Simulation summary

Q: What does a calculation of effective masses (r2SCAN on HSE06's structure, without spin-orbit coupling) give for NaS2Sb in P4_122?
A: The mean hole mass is 0.79 mₑ, the density-of-states mass of the electrons is 0.30 mₑ, the electron mass in the lightest direction is 0.30 mₑ, the electron mass in the heaviest direction is 0.38 mₑ, the electrons' distance to the next band at their edge is 0.56 eV and the density-of-states mass of the holes is 1.17 mₑ.

Q: What does rev-vdW-DF2 give for As2Te3 in P-3m1?
A: The density is 6.14 g/cm³.
Measurements on As2Te3 (monoclinic, C2/m) find a density of 6 g/cm³ (single crystal, 293 K).

Q: What does DFT (r2SCAN) give for CaF2-type Al2Pt?
A: The density is 8.03 g/cm³ and the states at Fermi level is 0.38 per eV per atom.
Measurements on it find a density of 7.963 g/cm³ (X-ray).

Task: estimate the DFT (r2SCAN) result for CdSbTl in P4/nmm.
Answer: calculated band gap 0.00 eV

Q: What does r2SCAN+rVV10 give for CaCl2CuI in P-3m1?
A: The density is 3.69 g/cm³, the energy above competing phases is 27 meV/atom and the cohesive energy is 3.82 eV/atom.

Q: What does DFT (r2SCAN) give for AlGeLiPt in F-43m?
A: The volume is 14.3 Å³/atom.

Task: estimate the r2SCAN+rVV10 result for Y4CdBr12 in C2/m.
Answer: formation energy -1.94 eV/atom

Task: estimate the DFT (r2SCAN) result for As12Os4Sr in Im-3.
Answer: calculated band gap 0.00 eV
Experiment gives As12Os4Sr (Im-3) a band gap of 0 eV (filled skutterudite, a metal, no gap).

Q: What does r2SCAN+rVV10 give for Na8PdBi7Sb2 in Pmma (wavelength: 633, thickness: 10)?
A: The contrast of the reflectance between polarisations at 633 nm is 65 points.

Task: estimate the DFT (PBEsol) result for Cu4Ga3Nb6 in P2_12_12_1.
Answer: volume 14.7 Å³/atom

Q: What does r2SCAN+rVV10 give for CdClI in P3m1?
A: The highest vibration at Γ, without the longitudinal shift is 189 cm⁻¹, the strongest Raman line between 120 and 400 cm⁻¹ is 139 cm⁻¹, the scattering efficiency of the strongest Raman line between 120 and 400 cm⁻¹ is 400.8 10⁻⁹ per cm and steradian, the scattering efficiency of all the Raman lines between 120 and 400 cm⁻¹, longitudinal ones aside is 672.5 10⁻⁹ per cm and steradian and the share of the strongest Raman line between 120 and 400 cm⁻¹ in the spectrum's area is 48 %.

Q: What does DFT (PBEsol) give for Al4Ca3Sc5 in P4/mmm?
A: The volume is 23.8 Å³/atom.